crystal, symmetry, case, functional, remark, result
EuB4O7, No. 31, -, r2SCAN, -, E_above_hull 0.0 meV/atom; cohesive energy 6.69 eV atom⁻¹; theoretical density 5.07 g/cc
intermetallic CaTaIr2Al, No. 119, -, r2SCAN, -, highest phonon energy ħω_max 43 meV
MnBiSe2I, No. 12, temp. 300 K, r2SCAN+rVV10, -, 50% thermal conductivity accumulation frequency at 100 nm grain size 40 cm-1; 90% thermal conductivity accumulation frequency at 100 nm grain size 120 cm-1
half-Heusler BiPdLa, -, -, r2SCAN+rVV10, -, lattice vibrational free energy at 50 K 17 meV/atom; lattice vibrational free energy at 100 K 9 meV/atom; lattice vibrational free energy at 200 K -20 meV/atom; lattice vibrational free energy at 298 K -62 meV/atom; lattice vibrational free energy at 600 K -235 meV/atom; lattice vibrational free energy at 1000 K -523 meV/atom
calcium iron oxide Ca5FeO6, No. 12, temp. 600 K, r2SCAN+U, -, Λ_median of heat-carrying phonons 15 nm; median group velocity of heat-carrying phonons 4.3 km s⁻¹; thermal-conductivity-weighted median phonon lifetime 3.3 ps
Ag2ZnSiTe4, I-42m, -, r2SCAN+rVV10 and r2SCAN, signs depend on the cell's orientation, e14 coefficient -0.02 C/m2; e36 coefficient -0.04 C/m2
chalcopyrite SnBeAs2, No. 122, -, r2SCAN, -, maximum e_33 over all directions 0.08 C/m2; maximum longitudinal piezoelectric coefficient d_33* 0.7 pC/N; maximum shear piezoelectric coefficient d 1.3 pC/N; absolute value of the hydrostatic piezoelectric modulus d_h 0.0 pC/N; maximum longitudinal piezoelectric voltage coefficient 6.2 mV m/N; max. thickness-mode k² 0.0 %
alpha-SrCN2, -, -, r2SCAN, -, static dielectric constant κ 7.4
ordered Ba0.5Ca0.5Te2, No. 125, -, r2SCAN and r2SCAN+rVV10, -, static dielectric constant κ 12.8
La2NSeF, No. 12, -, r2SCAN, -, square root of the per-axis mean-square displacement (MSD) of La at 298 K 0.083 Å; square root of the per-axis mean-square displacement (MSD) of N at 298 K 0.088 Å; square root of the per-axis mean-square displacement (MSD) of Se at 298 K 0.110 Å; square root of the per-axis mean-square displacement (MSD) of F at 298 K 0.099 Å
Cr3BO6, No. 62, temp. 300 K, r2SCAN+U, -, cutoff frequency for 50% of the phonon heat transport 95 cm-1; cutoff frequency for 90% of the phonon heat transport 198 cm-1
Sr2GeO4, I4/mmm, -, r2SCAN, without LO-TO splitting, highest phonon wavenumber at q = 0 (without LO–TO splitting) 613 cm-1